crystal  symmetry  case  functional  remark  result
monoclinic HfO₂ (P21/c) alloyed with Mg and Ta at 6.25% and 12.5% of the metal sites, respectively  -  fully relaxed, single Hf₂₆Ta₄Mg₂O₆₄ SQS  DFT (LDA)  not checked against measurements  average high-frequency dielectric constant ε∞ 5.04
isolated Pt atom on defective free-standing ML 1H-WSe₂ (one V_Se, upper Se sublayer)  -  -  rev-vdW-DF2 on r2SCAN+rVV10 geometries  the same calculation in r2SCAN+rVV10 missed its lab check  binding energy at the global-minimum site with respect to the free atom, positive if bound 5.93 eV; ETS (through-sheet penetration, free atom = 0) -0.96 eV; energy of the most strongly bound site measured from the adatom state on the pristine sheet -3.27 eV; transition-state energy for passing through the sheet, relative to an adatom on the pristine sheet 1.70 eV
monoclinic hafnia  P2₁/c  W atom occupying a Hf lattice site, spin state with total moment 1 μB for defect charge +1 and 2 μB for defect charge 0  hybrid DFT (HSE06)  the host also self-traps holes; from an extrapolated curve; such barriers missed their lab check, and real ones can be far lower  classical hole capture barrier at charge 0 from the configuration coordinate diagram 1.93 eV
initially clean Ge(100)-p(2×2) with buckled dimers after adsorption of 3.1 Br atoms per nm²  -  reaction Br(g) → Br(surface), surface unit cell of 1.28 nm²  rev-vdW-DF2//r2SCAN+rVV10  r2SCAN+rVV10 missed its lab check on metals  ΔEr averaged over coverage from 0 to this value -3.00 eV